compound & space group & case & functional & remark & result \\
\hline
ZrN & P63/mmc & neutral Zr vacancy, 36-atom cell & DFT-PBEsol & - & near-Fermi-level density of states (DOS, window half-width ≈ 0.4 eV) 0.277 states/eV per atom \\
CGe$_{7}$ & P3m1 & neutral V$_{\mathrm{Ge}}$ center (site 7 of 7), supercell of 32 atoms & revTPSS & doubtful & near-Fermi-level density of states (DOS, window half-width ≈ 0.4 eV) 0.220 states/eV per atom \\
CuS$_{2}$Zn & P-4m2 & neutral Zn$_{\mathrm{Cu}}$ center, supercell of 32 atoms & DFT-r2SCAN & - & near-Fermi-level density of states (DOS, window half-width ≈ 0.4 eV) 0.519 states/eV per atom \\
ZrTiN2 & P-6m2 & neutral O interstitial, 36-atom cell & DFT-PBEsol & - & near-Fermi-level density of states (DOS, window half-width ≈ 0.4 eV) 0.284 states/eV per atom \\
CoNi$_{3}$Si$_{8}$ & Pmmm & As$_{\mathrm{Si}}$ center (next to 2 Co, 2 Ni and 6 Si), As doping level: 12.5% & DFT-PBE & - & near-Fermi-level density of states (DOS, window half-width ≈ 0.4 eV) 0.280 states/eV per atom \\
NbSi$_{4}$Ti & Pmma & - & DFT-PBEsol & - & near-Fermi-level density of states (DOS, window half-width ≈ 0.4 eV) 0.358 states/eV per atom \\
TiHfTaNbO8 & P-1 & - & AM05 & doubtful & near-Fermi-level density of states (DOS, window half-width ≈ 0.4 eV) 0.498 states/eV per atom; near-E$_{F}$ spin polarization 18.29 % \\
As$_{2}$In$_{3}$N & P3m1 & O$_{\mathrm{N}}$ center, site fraction 1/4 & DFT-PBEsol & - & near-Fermi-level density of states (DOS, window half-width ≈ 0.4 eV) 0.135 states/eV per atom \\
Si2CGe & R3m & B substituting for C (site 2 of 2), 1 in 8 & DFT-PBE & - & near-Fermi-level density of states (DOS, window half-width ≈ 0.4 eV) 0.176 states/eV per atom \\
rock-salt CZr & Fm-3m & - & PBE+rVV10L & - & near-Fermi-level density of states (DOS, window half-width ≈ 0.4 eV) 0.159 states/eV per atom \\
MoSi$_{4}$Ti$_{2}$W & Pmm2 & neutral W$_{\mathrm{Ti}}$ center (next to 4 Mo, 6 Si and 2 Ti), supercell of 32 atoms & DFT-r2SCAN & - & near-Fermi-level density of states (DOS, window half-width ≈ 0.4 eV) 0.409 states/eV per atom \\
FeNiPdPt & Pmmm & - & DFT-r2SCAN & - & near-Fermi-level density of states (DOS, window half-width ≈ 0.4 eV) 0.660 states/eV per atom; near-E$_{F}$ spin polarization -59.78 %; maximum local spin moment 3.402 Bohr magnetons \\
C$_{4}$Hf$_{3}$Ti & C2/m & - & DFT-r2SCAN & - & near-Fermi-level density of states (DOS, window half-width ≈ 0.4 eV) 0.130 states/eV per atom \\
MoNb$_{2}$S$_{8}$W & Pmm2 & P$_{\mathrm{S}}$ center (next to 1 Nb and 2 W), site fraction 1/16 & DFT (LDA) & - & near-Fermi-level density of states (DOS, window half-width ≈ 0.4 eV) 0.481 states/eV per atom \\
Cu$_{5}$Sr & P6/mmm & neutral V$_{\mathrm{Cu}}$ center (6-fold site), +3% biaxial strain in the (0001) plane, 36-atom supercell & revPBE+D3(BJ) & - & near-Fermi-level density of states (DOS, window half-width ≈ 0.4 eV) 0.403 states/eV per atom \\
Ba$_{2}$O$_{6}$SnTa & P4/mmm & K$_{\mathrm{Ba}}$ center, K doping level: 25% & DFT (LDA) & - & near-Fermi-level density of states (DOS, window half-width ≈ 0.4 eV) 0.077 states/eV per atom \\
HfNW & P31m & neutral Hf$_{\mathrm{W}}$ center, supercell of 27 atoms & rev-vdW-DF2 & - & near-Fermi-level density of states (DOS, window half-width ≈ 0.4 eV) 0.304 states/eV per atom \\
AuPt$_{3}$ & Cmmm & Ag$_{\mathrm{Pt}}$ center (next to 2 Au and 10 Pt), Ag doping level: 8.33% & WC & - & near-Fermi-level density of states (DOS, window half-width ≈ 0.4 eV) 1.009 states/eV per atom \\
C$_{2}$HgTi$_{2}$ & P4mm & neutral C$_{\mathrm{Hg}}$ center, supercell of 40 atoms & DFT-r2SCAN & - & near-Fermi-level density of states (DOS, window half-width ≈ 0.4 eV) 0.325 states/eV per atom \\
RhCo & R-3m & - & DFT-r2SCAN & - & near-Fermi-level density of states (DOS, window half-width ≈ 0.4 eV) 1.045 states/eV per atom; near-E$_{F}$ spin polarization -58.17 %; maximum local spin moment 2.143 Bohr magnetons \\
N$_{2}$TaV & P-6 & - & DFT-r2SCAN & - & near-Fermi-level density of states (DOS, window half-width ≈ 0.4 eV) 0.203 states/eV per atom \\
Al$_{2}$CuRu & P4/mmm & Si$_{\mathrm{Al}}$ center, site fraction 1/16 & DFT-r2SCAN & - & near-Fermi-level density of states (DOS, window half-width ≈ 0.4 eV) 0.366 states/eV per atom \\
HfSSnTe$_{3}$ & Pm & neutral V$_{\mathrm{Te}}$ center (site 3 of 3), supercell of 24 atoms & PBE+D3(BJ) & - & near-Fermi-level density of states (DOS, window half-width ≈ 0.4 eV) 0.318 states/eV per atom \\
Hf2TiC3 & P-3m1 & neutral Ti vacancy, 24-atom cell & WC & - & near-Fermi-level density of states (DOS, window half-width ≈ 0.4 eV) 0.282 states/eV per atom \\
CNTaZr & P4/mmm & S$_{\mathrm{N}}$ center, site fraction 1/8 & DFT-PBEsol & - & near-Fermi-level density of states (DOS, window half-width ≈ 0.4 eV) 0.324 states/eV per atom \\
ZrV2 & I41/amd & under -1.2% of biaxial strain in the (001) plane & vdW-DF2 & - & near-Fermi-level density of states (DOS, window half-width ≈ 0.4 eV) 1.843 states/eV per atom \\
GeSn & F-43m & In$_{\mathrm{Sn}}$ center, In doping level: 25% & DFT-PBE & - & near-Fermi-level density of states (DOS, window half-width ≈ 0.4 eV) 0.324 states/eV per atom \\
Mo$_{7}$W & Im-3m & neutral V$_{\mathrm{Mo}}$ center (next to 8 Mo), supercell of 32 atoms & DFT-PBEsol & - & near-Fermi-level density of states (DOS, window half-width ≈ 0.4 eV) 0.656 states/eV per atom \\
Cu$_{4}$KS$_{3}$ & P4/mmm & Br$_{\mathrm{S}}$ center (8-fold site), site fraction 1/12 & vdW-DF-cx & doubtful & near-Fermi-level density of states (DOS, window half-width ≈ 0.4 eV) 0.326 states/eV per atom \\
AlC$_{2}$GeTi$_{4}$ & P-6m2 & ε$_{biaxial}$ = -1.2%, strain plane (0001) in the ordered-cell basis & DFT-PBE & - & near-Fermi-level density of states (DOS, window half-width ≈ 0.4 eV) 0.407 states/eV per atom \\
GeSi3C3Sn & P3m1 & - & DFT (LDA) & - & near-Fermi-level density of states (DOS, window half-width ≈ 0.4 eV) 0.153 states/eV per atom \\
Al$_{13}$Os$_{4}$ & C2/m & Ga$_{\mathrm{Al}}$ center (site 7 of 7), Ga doping level: 7.69% & DFT-PBE & - & near-Fermi-level density of states (DOS, window half-width ≈ 0.4 eV) 0.252 states/eV per atom \\